Al3PAsSb (P3m1), (11-20) surface, 8.2 Å film by PBE+D3(BJ) => IP 5.11 eV
trigonal GaInS2 (P3m1), 2D sheet, thickness 1 layer by PBE+D3(BJ) (remark: doubtful) => IP 6.55 eV